First-principles data

rev-vdW-DF2 run on platinum niobium sulfide PtNb2S6 in No. 2, ordered variant in C2/m finished: DOS near EF (about ±0.4 eV) = 0.451 states/eV per atom
r2SCAN meta-GGA run on calcium silver selenide CaAgSe2 in No. 123 finished: lattice parameter a = 4.053 Å, unit-cell parameter c = 5.742 Å, calculated density = 5.384 g cm⁻³, nearest-neighbor distance averaged over all atoms = 2.866 Å
MACE-MPA-0 (machine-learned potential) run on intermetallic Nb5Ni2 in No. 139 finished: enthalpy of formation = -0.12 eV per atom
GGA-PBEsol run on strontium manganese nickel silicide SrMnNiSi2 in No. 5 finished: enthalpy of formation = -0.47 eV per atom
PET-OMat-S (machine-learned potential) run on intermetallic MoRu4Co3 in No. 35 finished: Voigt–Reuss–Hill shear modulus = 128.2 GPa, VRH-averaged elastic modulus E = 326.7 GPa, Poisson's ratio (Voigt–Reuss–Hill average) = 0.274, longitudinal sound speed in the polycrystalline material = 6.130 km/s, polycrystalline shear wave velocity = 3.421 km/s, Debye characteristic temperature from elastic data = 484.4 K
GGA-PBEsol run on cesium silver sulfide CsAgS3 in No. 15, (001)-plane biaxial strain: -1% finished: calculated direct band gap = 1.417 eV
BLYP run on intermetallic SrPdCu4 in No. 187, (0001)-plane biaxial strain: -1.5% (remark: doubtful: the k-mesh, or the interpolation on it, may be too coarse) finished: DOS near EF (about ±0.2 eV) = 0.270 states/eV per atom
PET-OMAD-S (machine-learned potential) run on Sr3PtAl2InSb2 in No. 38 finished: bulk elastic modulus = 49 GPa
PET-OMAD-S (machine-learned potential) run on Zr2Nb2Ta4SiGe3 in I4mm, +1.6% uniaxial strain along [001] finished: energy difference ΔE with respect to the unstrained lattice = 3.771 meV/atom, uniaxial stress (tension positive) = 4.380 GPa
TASK run on intermetallic VPt3 in No. 194, AFM stacking of FM (0001) layers finished: net magnetization = 0.00 μB/atom; vs observed: VPt3 (Cu3Au type, Pm-3m): saturation moment per atom = 0.0253 μB (atomically ordered)
DFT-LDA run on TiVB6 in Cm (remark: doubtful: it includes the strain energy of another functional's geometry) finished: enthalpy of formation = -0.56 eV per atom
GGA-PBEsol run on SrLaNaSTe2 in No. 63, keeping the SrLaAgSTe2 lattice finished: calculated bandgap = 0.74 eV
SCAN+rVV10 run on AcInOSe2 in No. 129 (remark: doubtful: it includes the strain energy of another functional's geometry) finished: enthalpy of formation = -2.03 eV per atom
PET-MAD-S 1.6 (machine-learned potential) run on rubidium lithium platinum fluoride RbLiPtF6 in No. 163 finished: Voigt–Reuss–Hill shear modulus = 14.05 GPa, VRH-averaged elastic modulus E = 36.24 GPa, maximum zone-centre vibrational frequency of the computational cell = 622.2 1/cm, energy per atom referenced to the P312 atomic arrangement = -1.038 meV/atom, Poisson's ratio (Voigt–Reuss–Hill average) = 0.289, longitudinal sound speed in the polycrystalline material = 3.243 km/s
r2SCAN meta-GGA run on cesium iron fluoride Cs2FeF5 in No. 123 finished: enthalpy of formation = -2.90 eV per atom
GGA-PBEsol run on intermetallic FeNiLi2 in No. 99 finished: element-resolved orbital moment for the most magnetic element = 0.075 Bohr magnetons
HSE06 hybrid DFT run on intermetallic CaAgBi2 in No. 129 (remark: without LO-TO splitting) finished: ω_max(Γ) = 161 1/cm
MVS run on intermetallic OsRhPtNi in No. 47, +3.6% biaxial (010) strain at constant perpendicular cell length finished: DOS near EF (about ±0.2 eV) = 1.569 states/eV per atom, Fermi velocity averaged over the Fermi surface = 2.858 10⁵ m/s
r2SCAN meta-GGA run on intermetallic Hf3Ga2 in No. 127, keeping the Hf3Si2 lattice finished: DOS near EF (about ±0.2 eV) = 0.993 states/eV per atom, Voigt–Reuss–Hill shear modulus = 96.15 GPa, VRH-averaged elastic modulus E = 241.6 GPa, c11 = 300.0 GPa, c12 = 99.35 GPa, c13 = 123.0 GPa
PET-OMAD-S (machine-learned potential) run on intermetallic AgCu2In5 in No. 8 finished: cell volume per atom = 20.1 Å³/atom
HSE06 hybrid DFT run on intermetallic Pt4PdNi5 in No. 123 finished: net magnetization = 0.73 μB/atom
HSE06 hybrid DFT run on titanium cobalt nickel silicide Ti2CoNiSi2 in No. 160 finished: DOS near EF (about ±0.2 eV) = 0.518 states/eV per atom
PBEsol+SOC run on cubic Laves phase lanthanum dialuminide finished: DOS near EF (about ±0.2 eV) = 0.639 states/eV per atom
HSE06 hybrid DFT run on NbW7 in P4/mmm, +3.6% uniaxial strain along [110] finished: calculated bandgap = 0.00 eV